DFT results

AlGa₂Sb₃Te₉, sheet
functional: MACE-MPA-0 (machine-learned potential)
ΔHf: -0.20 eV atom⁻¹

copper aluminum oxide (#123)
functional: MACE-MPA-0 (machine-learned potential)
remark: doubtful: it includes the strain energy of another functional's geometry
ΔHf: -1.43 eV atom⁻¹